DFT results

ZrTaMn (Imma, No. 74) / r²SCAN / Mn–Mn nearest-neighbor distance: 2.63 Å / distance between the nearest tantalum and manganese atoms: 2.69 Å / distance between the nearest zirconium and tantalum atoms: 3.10 Å
PdPtSb (Pnma, No. 62) / r²SCAN / distance between the nearest palladium and antimony atoms: 2.67 Å / distance between the nearest platinum and antimony atoms: 2.67 Å
BaSr4Ag (P21/m) / r²SCAN / distance between the nearest strontium and silver atoms: 3.25 Å / distance between the nearest barium and strontium atoms: 4.22 Å
PaNpPu2S4 (P2/m) / r²SCAN / distance between the nearest protactinium and sulfur atoms: 2.79 Å / distance between the nearest neptunium and sulfur atoms: 2.80 Å / distance between the nearest plutonium and sulfur atoms: 2.80 Å
C5H18Cl3N5O3RuS (P21) / r²SCAN+rVV10 / distance between the nearest oxygen and hydrogen atoms: 0.97 Å / distance between the nearest nitrogen and hydrogen atoms: 1.02 Å / distance between the nearest carbon and hydrogen atoms: 1.08 Å / distance between the nearest carbon and nitrogen atoms: 1.34 Å / C–C nearest-neighbor distance: 1.38 Å / distance between the nearest oxygen and sulfur atoms: 1.46 Å
La3SbPO (P21/m, No. 11) / r²SCAN+rVV10 / distance between the nearest lanthanum and oxygen atoms: 2.34 Å / distance between the nearest lanthanum and phosphorus atoms: 2.93 Å / distance between the nearest lanthanum and antimony atoms: 3.26 Å
SrRhPdGe2 (P4/nmm, No. 129) / r²SCAN / distance between the nearest rhodium and germanium atoms: 2.48 Å / distance between the nearest palladium and germanium atoms: 2.56 Å / distance between the nearest strontium and palladium atoms: 3.25 Å
NbPd2Zn (P4/mmm, No. 123) / r²SCAN / distance between the nearest palladium and zinc atoms: 2.64 Å / distance between the nearest niobium and palladium atoms: 2.84 Å
BaZnAl3 (I4mm) / r²SCAN / distance between the nearest zinc and aluminum atoms: 2.67 Å / distance between the nearest barium and aluminum atoms: 3.41 Å
MnVO4 (Cmcm, No. 63) / r²SCAN+U / distance between the nearest vanadium and oxygen atoms: 1.68 Å / distance between the nearest manganese and oxygen atoms: 1.87 Å
Zr6C2N (P-31m, No. 162) / r²SCAN / distance between the nearest zirconium and nitrogen atoms: 2.29 Å / distance between the nearest zirconium and carbon atoms: 2.30 Å
Ca2YInO (P4/mmm, No. 123) / r²SCAN / distance between the nearest calcium and oxygen atoms: 2.40 Å / distance between the nearest yttrium and oxygen atoms: 2.43 Å / distance between the nearest yttrium and indium atoms: 3.39 Å
CsZnUTe3 (Cmcm, No. 63) / r²SCAN+rVV10 / distance between the nearest zinc and tellurium atoms: 2.64 Å / distance between the nearest uranium and tellurium atoms: 3.14 Å / distance between the nearest cesium and tellurium atoms: 3.81 Å
V4Ni15Cu (P4/mmm, No. 123) / r²SCAN / distance between the nearest vanadium and nickel atoms: 2.39 Å / Ni–Ni nearest-neighbor distance: 2.46 Å / distance between the nearest nickel and copper atoms: 2.49 Å
Zr4Ta2Ge3C3 (C2/c) / r²SCAN / distance between the nearest tantalum and carbon atoms: 2.18 Å / distance between the nearest zirconium and carbon atoms: 2.31 Å / distance between the nearest tantalum and germanium atoms: 2.77 Å
ZrIr4Zn2Sn (P4/mmm, No. 123) / r²SCAN / distance between the nearest iridium and tin atoms: 2.70 Å / distance between the nearest iridium and zinc atoms: 2.70 Å / distance between the nearest zirconium and iridium atoms: 2.75 Å